First-principles data

With r2SCAN+rVV10, we obtain for TlBiSe2 (space group R-3m) a density of 8.05 g/cm³, an energy above competing phases of -48 meV/atom and a cohesive energy of 3.08 eV/atom. Calculations on Bi8Te (space group Pnma) (no spin) with r2SCAN+rVV10 yield a density of 9.48 g/cm³, a cohesive energy of 2.57 eV/atom and a states at Fermi level of 0.145 per eV per atom. Calculations on Ta2Au3Cu3Te8 (space group R3m) with r2SCAN yield a density of 7.83 g/cm³, an energy above competing phases of 6 meV/atom and a cohesive energy of 3.79 eV/atom. With r2SCAN, we obtain for Mn3ScO6 (space group Ibca) a density of 4.70 g/cm³, an energy above competing phases of 32 meV/atom and a cohesive energy of 5.58 eV/atom. Calculations on CuLiO2 (space group P6_3/m) with r2SCAN+U yield a density of 2.93 g/cm³ and an energy above competing phases of 79 meV/atom. Calculations on Cd5Nd2S8 (space group P2/m) with r2SCAN yield a density of 4.69 g/cm³ and an energy above competing phases of 103 meV/atom. Calculations on TiMnSiO5 (space group C2/c) with r2SCAN+U yield a density of 3.98 g/cm³ and an energy above competing phases of 36 meV/atom. With r2SCAN, we obtain for LaN2 (space group C2/c) a density of 6.32 g/cm³, an energy above competing phases of -22 meV/atom, a cohesive energy of 5.55 eV/atom and a states at Fermi level of 0.50 per eV per atom. Calculations on lithium metavanadate (LiVO3) (space group R3c) with r2SCAN yield a density of 3.73 g/cm³, an energy above competing phases of 26 meV/atom and a cohesive energy of 5.46 eV/atom. Experiment gives LiVO3 (monoclinic, C2/c) a density of 3.0005 g/cm³. Calculations on Fe9Ta7Sb8 (space group P-42m) with r2SCAN yield a density of 11.05 g/cm³ and a cohesive energy of 5.03 eV/atom. With r2SCAN, we obtain for Cu3GeTaNb2O11 (space group C2/c) a density of 6.67 g/cm³, an energy above competing phases of 39 meV/atom and a cohesive energy of 5.87 eV/atom. With r2SCAN+rVV10, we obtain for InSe (space group Pnma) a density of 5.49 g/cm³, an energy above competing phases of 18 meV/atom and a cohesive energy of 3.30 eV/atom. When InSe (phase not stated) is measured, the density is 5.55 g/cm³.